We ran r²SCAN on monoclinic Na2CdHfO4 (sodium cadmium hafnium oxide) (P2/m, no. 10) and found that its mean Bader charge (Na) is 0.87 e, its mean Bader charge (Cd) is 1.23 e, its mean Bader charge (Hf) is 2.65 e and its mean Bader charge (O) is -1.40 e. When rhombohedral Ba3BiO6 (barium bismuth oxide) (R-3, no. 148) is calculated with r²SCAN, the mean Bader charge (Ba) is 1.59 e, the mean Bader charge (Bi) is 2.58 e and the mean Bader charge (O) is -1.22 e. When Sr2SnS4 (Ama2) is calculated with r2SCAN+rVV10, the mean Bader charge (Sr) is 1.56 e, the mean Bader charge (Sn) is 1.55 e and the mean Bader charge (S) is -1.17 e. We ran r²SCAN on BaSr2Ge4 (Immm) and found that its mean Bader charge (Ba) is 1.21 e, its mean Bader charge (Sr) is 1.31 e and its mean Bader charge (Ge) is -0.96 e. When Sb (I41/amd) is calculated with r2SCAN+rVV10, the mean Bader charge (Sb) is 0.00 e. We ran r²SCAN on orthorhombic intermetallic CaAg2ZnGa (Imm2, no. 44) and found that its mean Bader charge (Ca) is 1.43 e, its mean Bader charge (Ag) is -0.55 e, its mean Bader charge (Zn) is -0.24 e and its mean Bader charge (Ga) is -0.10 e. When Mg2Pd2Zn3 (C2/m) is calculated with r²SCAN, the mean Bader charge (Mg) is 1.55 e, the mean Bader charge (Pd) is -1.44 e and the mean Bader charge (Zn) is -0.07 e. We ran r²SCAN on orthorhombic intermetallic TiPt2Cu (Pmmn, no. 59) and found that its mean Bader charge (Ti) is 1.64 e, its mean Bader charge (Pt) is -0.89 e and its mean Bader charge (Cu) is 0.14 e. When monoclinic RhSnAs (rhodium tin arsenide) (P21/c, no. 14) is calculated with r²SCAN, the mean Bader charge (Rh) is -0.54 e, the mean Bader charge (Sn) is 0.64 e and the mean Bader charge (As) is -0.10 e. We ran r²SCAN on tetragonal Hf2TiAgN (hafnium titanium silver nitride) (P4/mmm, no. 123) and found that its mean Bader charge (Hf) is 1.44 e, its mean Bader charge (Ti) is 1.15 e, its mean Bader charge (Ag) is -1.89 e and its mean Bader charge (N) is -2.13 e. When orthorhombic intermetallic MgAgAl2 (Cmcm, no. 63) is calculated with r²SCAN, the mean Bader charge (Mg) is 1.57 e, the mean Bader charge (Ag) is -2.75 e and the mean Bader charge (Al) is 0.59 e. We ran r²SCAN on monoclinic Ag2Ru2O7 (silver ruthenium oxide) (C2/m, no. 12) and found that its mean Bader charge (Ag) is 0.89 e, its mean Bader charge (Ru) is 2.13 e and its mean Bader charge (O) is -0.86 e.